Task: estimate the r2SCAN+rVV10 result for the reaction O-TaCl2(OH)2* + H2O → O-TaCl(OH)3* + HCl (co-reactant's ligand exchange; following O-H* + TaCl5 → O-TaCl4* + HCl and then O-TaCl4* + H2O → O-TaCl3(OH)* + HCl and then O-TaCl3(OH)* + H2O → O-TaCl2(OH)2* + HCl; the grafted Ta is bonded to one O and one OH of the surface) on α-cristobalite SiO2(101) with 4.9 single silanols per nm² (1.63 nm² cell).
Answer: ε_HOMO of the starting slab relative to the vacuum level -7.83 eV, E_LUMO of the slab vs. vacuum (before the step) -3.48 eV, energy of the slab's highest occupied state with respect to vacuum after reaction and desorption of any gaseous byproduct -7.63 eV and post-reaction slab LUMO (vs. vacuum, any volatile product removed) -2.91 eV